Simulation summary

a-InGaZnO4 (low density, 4.75 g/cc), O atom (bonded to 1 In, 1 Ga and 1 Zn; 2.85 Å from the defect) at an O vacancy holding one H (charge -1; as H on metal; the missing O was bonded to 1 In, 1 Ga and 1 Zn; nearest metals In at 1.7 Å, Zn at 1.8 Å, Ga at 2.3 Å, In at 3.7 Å and In at 4.2 Å); r2SCAN meta-GGA (remark: not checked against measurements; a learned potential made the glass; metals trap two of the electrons, and in HSE06 such forms are almost never as stable as charge +1; without the cell's charged background, about 0.2 eV higher per unit of positive charge; with the core hole its sign may differ); initial-state O 1s binding-energy shift (relative to its element's mean in the defect-free film): -0.34 eV; initial-state O 1s binding-energy shift (relative to the same atom without the defect): 0.15 eV